Computed values

| formula | symmetry | theory | shear modulus [GPa] | Young's modulus [GPa] |
|---|---|---|---|---|
| cubic Bi3In4 | I-43d | r²SCAN+rVV10 | 14 | 37 |
| Nb6V3O11 | Cm | r²SCAN+U | 115 | 288 |
| Hf3SnO8 | P2 | r²SCAN | 82 | 216 |
| rock-salt cerium monosulfide | - | r²SCAN | 45 | 112 |
| rhombohedral Sn2BaLi2Te4 | R-3m | r²SCAN+rVV10 | 20 | 50 |
| tetragonal beryllium imide | P4/nmm | r²SCAN+rVV10 | 48 | 112 |
| hexagonal V2CAs | P6_3/mmc | r²SCAN | 130 | 324 |
| MgBeNH | R-3m | rev-vdW-DF2 | 51.8 | 119 |
| tetragonal ordered Mg0.25Hg0.25Zn0.5Se | I-42m | r²SCAN+rVV10 | 21 | 55 |
| Ti2NbWC4 | I-4m2 | r²SCAN | 226 | 546 |
| rhombohedral AlInAu | R-3m | r²SCAN | 33 | 89 |
| orthorhombic Li2RbI2Br | Imm2 | r²SCAN+rVV10 | 5 | 14 |
| tetragonal ordered Hg0.25Cd0.25Zn0.5S | I-42m | r²SCAN | 23 | 63 |
| orthorhombic ordered Cd0.5Zn0.5Sb0.5As0.5 | Pca2_1 | r²SCAN | 30 | 76 |
| orthorhombic Y4CN | Imma | r²SCAN | 46 | 116 |
| orthorhombic VLiCs2O4 | Cmc2_1 | r²SCAN | 12 | 32 |